First-principles data

r2SCAN+rVV10 gives the reaction C4H9S* → C4H9* + S* at a full inhibitor layer of butanethiol (bound by BuSH → C4H9S* + ½ H2; 5.6 per nm²) on bare TiN(100) surface (1.78 nm² cell) a Bader charge of the reacting Ti atom at the transition state of 1.92 e, a Bader charge of the reacting C atom at the transition state of -0.34 e and a Bader charge of the reacting S atom at the transition state of -0.76 e.

r2SCAN+rVV10 predicts that the reaction Hf(NEtMe)4 → C12H31HfN4* + H* (by C-H scission, with further changes of bonds; Hf(NEtMe)4 = tetrakis(ethylmethylamido)hafnium) on clean (001) surface of C54-TiSi2 (1.57 nm² cell) (remark: other bonds change too; the slab has a lower form) has a Bader charge of the reacting Ti atom at the transition state of 1.28 e, a Bader charge of the reacting C atom at the transition state of 0.56 e and a Bader charge of the reacting H atom at the transition state of -0.43 e.

r2SCAN+rVV10 gives the reaction C5H7O2* + H* → Hacac at a full inhibitor layer of acetylacetone (enol) (bound by Hacac + OH* → C5H7O2* + H2O; 2.0 per nm²) on amorphous TiO2 with 4.1 OH per 100 Å² of surface (1.46 nm² cell) (remark: one patch of a glass that a learned potential made) a Bader charge of the reacting Ti atom at the transition state of 2.33 e and a Bader charge of the reacting H atom at the transition state of 0.66 e.